First-principles data

| Crystal | Case | Method | Remark | Etch product desorption energy [eV] |
|---|---|---|---|---|
| amorphous-phase AlF3 | reaction Al(C2H5)2* + F* → Al vacancy + AlF(C2H5)2(g) at a top Al atom (originally bonded to 5 F), 1.39 nm² cell | ωB97M-V//r²SCAN+rVV10 | not checked against measurements; a state may be metastable; one site of one small amorphous model | 3.07 |